Computed values

| Compound | System | Theory | Remark | E_slab+ads − E_slab − E_ads,free [eV] | E_ad referenced to 0.5 Cl2 [eV] |
|---|---|---|---|---|---|
| atomic chlorine adsorbed on the clean (0001) facet of Re | coverage of 0.95 nm⁻² | RPBE | the same calculation in r2SCAN+rVV10 missed its lab check | -3.39 | -2.10 |